DFT results

[r2SCAN+rVV10] orthorhombic Cu3Sn (001)/monoclinic Al2O3 (100): shortest distance across = 2.76 Å, interface dipole = 0.49 eV
[r²SCAN] bismuth replacing silicon at the interface between NiSi2(001) and Si(001), areal density 0.84 × 10¹⁴ cm⁻² (remark: the Fermi level reaches a band edge; an idealized interface; this method failed its lab check): shift of the electron barrier (doped less clean) = -0.22 eV
[r2SCAN+rVV10] monoclinic As2Te3 (001)/α-CdP2 (100): work of separation = 0.45 J/m², shortest distance across = 2.35 Å, interface dipole = -0.01 eV
[r2SCAN+rVV10] cubic BaNbO3 (110)/orthorhombic MgTe2O5 (110): shortest distance across = 1.90 Å, interface dipole = -1.07 eV
[r2SCAN+rVV10 with HSE06 band edges] tetragonal AlInP2 (100) [zincblende (110)] covered by hexagonal Ho (10-10) (remark: this method failed a lab check: a barrier's change between two metals on one substrate; 4f levels left out): electron barrier = 1.01 eV, hole barrier = 1.17 eV
[r2SCAN+rVV10] R-3c AlF3(10-14) on Fm-3m Rh(111) (remark: this method missed its lab check): static permittivity of the film along the normal = 5.00
[r2SCAN+rVV10] cubic ScSb (100)/InSe (0001) (P63/mmc): shortest distance across = 3.53 Å, interface dipole = -0.04 eV
[HSE06] tin replacing germanium at the interface between NiGe(001) and Ge(001), areal density 1.03 × 10¹⁴ cm⁻² (remark: the contact is strongly strained; an idealized interface; the same calculation in r2SCAN failed its lab check): segregation energy (from the interior of Ge) = -0.56 eV, segregation energy (from the interior of NiGe) = -0.53 eV, partition energy (inside NiGe less inside Ge) = -0.04 eV
[r2SCAN+rVV10 with HSE06 band edges] rutile-structured SiO2 (100) with an Ag (111) overlayer: electron barrier = 2.16 eV; vs expt.: Ag on SiO2 (amorphous): Schottky barrier for electrons = 4.2 eV (film)
[r2SCAN+rVV10] C2/m MgMoO4(010) on Cmcm Al2TiO5(010): work of separation = 0.80 J/m², shortest distance across = 1.95 Å, interface dipole = -0.65 eV
[r2SCAN with HSE06 band edges] Pt–AlP (110) interface (remark: this method failed a lab check: a barrier's change between two contacts on one III–V crystal; this method failed a lab check: a barrier's change between two nitrides or other such compounds on Si or Ge): electron barrier = 0.93 eV, hole barrier = 1.33 eV
[r2SCAN+rVV10 with HSE06 band edges] rhombohedral SnSb2Te4 (0001)/β-ZrMo2O8 (20-1) interface: valence offset (film less substrate) = 3.78 eV, conduction offset (film less substrate) = -0.33 eV
[r2SCAN+rVV10] monoclinic Ni3Sn4 (001)/cubic CdTe (110): shortest distance across = 2.51 Å, interface dipole = -0.09 eV
[r2SCAN+rVV10 with HSE06 band edges] cubic CdSe (110)/chalcopyrite AgGaTe2 (110) interface (remark: not checked against measurements): valence offset (film less substrate) = -0.89 eV, conduction offset (film less substrate) = -0.55 eV
[r2SCAN+rVV10] Ia-3 Sc2O3(110) on P213 RuSi(110): work of separation = 1.97 J/m², shortest distance across = 1.70 Å, interface dipole = -3.03 eV
[r²SCAN] amorphous SiO2/largely crystalline HfO2 with a layer of P oxide (remark: a learned potential made the glass): energy per cation from its crystalline oxide = -0.727 eV
[r2SCAN+rVV10 with HSE06 band edges] monolayer WSe2 on graphite (remark: this method failed a lab check: a barrier's change between two contacts, against spectra): electron barrier = 1.022 eV, hole barrier = 0.728 eV
[r2SCAN+rVV10] Pm-3m RuAl(110) on P21/c Ba2TiO4(10-1): shortest distance across = 1.81 Å, interface dipole = 2.18 eV
[r2SCAN with HSE06 band edges] BaSi6 on InP(001) (remark: this method failed its lab check): electron barrier = 0.36 eV, hole barrier = 0.98 eV
[r2SCAN+rVV10] Na2O (111) with a CuZn (110) overlayer (remark: this method failed a lab check: a work of adhesion's change between two substrates): work of separation = 0.51 J/m², work of adhesion (at most twice the metal's surface energy) = 0.51 J/m², contact angle = 133 degrees
[r2SCAN+rVV10] chalcopyrite AgInTe2 (110)/cubic InSb (110) interface (remark: not checked against measurements): valence offset (film less substrate) = -0.28 eV, conduction offset (film less substrate) = 0.23 eV
[a dielectric-dependent hybrid + spin-orbit coupling] BaZr0.5Sn0.5O3/SrZr0.75Hf0.25O3 heterojunction, coherently strained to (001)-oriented LaInO3 (remark: this method failed a lab check: barrier for electrons): electron barrier from the first layer into the second = -0.597 eV
[r2SCAN+rVV10] A15 Nb3Te (110)/tetragonal Si3Ge (112) [diamond structure (110)]: shortest distance across = 2.54 Å, interface dipole = -1.58 eV
[r²SCAN] HfO2 with a Hf3Ta overlayer (remark: a learned potential made the glass; this method failed a lab check: effective work function on HfO₂): effective work function = 3.525 eV
[r2SCAN+rVV10] cubic CoSi2 (110)/tetragonal NiSi3P4 (102) (remark: this method failed a lab check: work of separation): work of separation = 2.32 J/m²
[r2SCAN+rVV10] oP10-CrB4 (100)/monoclinic CuAl (001): work of separation = 4.42 J/m², shortest distance across = 2.06 Å, contact potential = -0.63 eV
[r2SCAN+rVV10 with HSE06 band edges] SiO2 (001) (P41212)/cubic RbHgF3 (100) interface: valence offset (film less substrate) = -1.58 eV, conduction offset (film less substrate) = 3.75 eV
[r2SCAN with HSE06 band edges] ZrNi–β-Ga2O3 (001) interface (remark: this method failed its lab check): electron barrier = -0.11 eV, hole barrier = 4.30 eV
[r2SCAN+rVV10] In(101) on HfO2(001) (baddeleyite structure): spacing = 2.22 Å
[r2SCAN+rVV10] cubic TiW (110) [bcc (110)]/orthorhombic BaSiN2 (010): shortest distance across = 3.56 Å, interface dipole = 2.75 eV
[r2SCAN+rVV10 with HSE06 band edges] Pnma Mg2SiO4(101) on P63/mmc YCuO2(11-20): valence offset (film less substrate) = -1.95 eV, conduction offset (film less substrate) = 0.90 eV
[r²SCAN] Ca5Au3–GaAs (001) interface: interface energy = -1.11 J/m²